crystal; symmetry; system; theory; remark; result; experiment
Ga3Al5N7As; Cm; neutral Al vacancy (site 5 of 5), 32-atom supercell, elemental reference states; HSE06; doubtful: it includes the strain energy of another functional's geometry; defect formation energy 8.06 eV; -
wolframite-type nickel(II) molybdate; -; -; LDA; not the ground state; magnetization M 0.33 μ_B/atom; -
zinc telluride; P6_422; -; HSE06; -; "calculated width of the largest electronic gap close to EF 1.331 eV; calculated gap between the highest occupied and lowest unoccupied levels 1.331 eV"; ZnTe (F-43m): band gap = 2.3 eV (300 K)
dibarium germanate; I4/mmm; (001) surface plane, 6.5 Å thick; HSEsol; -; calculated bandgap energy 3.18 eV; -
In6HgTe4; P-1; (110) surface plane, 8.1 Å thick; r2SCAN+SOC; doubtful: it includes the strain energy of another functional's geometry; surface energy σ 0.12 J m⁻²; -
Zr4CoPt; I422; (100) surface plane, 9.7 Å thick; HSE06; -; density of states within about 0.2 eV of the Fermi energy 0.759 states/eV per atom; -
Zn2Se3O; Pn-3m; -; LDA; -; density of states within about 0.4 eV of the Fermi energy 0.657 states/eV per atom; -
Au3In4Sn2; P-3m1; neutral Au antisite on the Sn site, supercell of 36 atoms; r2SCAN; -; density of states within about 0.4 eV of the Fermi energy 0.347 states/eV per atom; -
ordered PbSn3Se3.5S0.5; Cm; -; SOGGA; doubtful: it includes the strain energy of another functional's geometry; E_form -0.45 eV atom⁻¹; -
Ir2Co3; I4/mmm; substitutional Ni impurity at the Ir site, 1-in-10 replacement; HSE06; doubtful: the cells may be in different spin or electronic states, so their differences needn't come from the stated change; "density of states within about 0.4 eV of the Fermi energy 0.458 states/eV per atom; near-EF spin polarization -11.72 %; total spin magnetic moment of the cell 31.75 μB"; -
Fe2Ni7; P-31m; -; PET-OMat-S (machine-learned potential); -; bulk modulus K 83 GPa; -
Hf2VC3; P-3m1; (10-10) surface plane, 8.2 Å thick; LDA; doubtful: it includes the strain energy of another functional's geometry; surface energy σ 3.21 J m⁻²; -
Ru5Ni2; R-3m; -; PET-OMat-S (machine-learned potential); without LO-TO splitting; maximum zone-center phonon frequency (no LO-TO splitting) 238 cm⁻¹; -
Mo2Ir3Rh3; P-6m2; -; AM05; -; density of states within about 0.4 eV of the Fermi energy 0.739 states/eV per atom; -
anti-CdI2-type ditantalum carbide; -; -; HSE12s; -; density of states within about 0.4 eV of the Fermi energy 0.211 states/eV per atom; -
CuGePSe; R3m; (11-20) surface, 9.6 Å film; PBEsol; -; density of states within about 0.2 eV of the Fermi energy 0.164 states/eV per atom; -